With r2SCAN meta-GGA, we obtain for substitutional S on Si sites at the Σ11 (113)[1-10] symmetric tilt grain boundary of fluorite-type CoSi2 (Si-site substitution at the loosest site, GB area per solute 0.94 nm²) (remark: not checked against measurements) an E_seg relative to a substitutional site in bulk CoSi2 (negative if bound) of -0.14 eV.